Calculated properties

gas-phase silylation Ta((CH3)3CN)(N(CH3)2)3 + Si2H6 → Ta((CH3)3CN)(N(CH3)2)2(SiH3) + SiH3N(CH3)2
functional: transition-state theory with Eckart tunneling on r²SCAN-D4//ωB97X-D3(BJ)
remark: not checked against measurements
log₁₀[k∞(100 °C)/(cm³ molec⁻¹ s⁻¹)]: -24.6
log₁₀[k∞(200 °C)/(cm³ molec⁻¹ s⁻¹)]: -22.8
log₁₀[k∞(300 °C)/(cm³ molec⁻¹ s⁻¹)]: -21.6
log₁₀[k∞(400 °C)/(cm³ molec⁻¹ s⁻¹)]: -20.7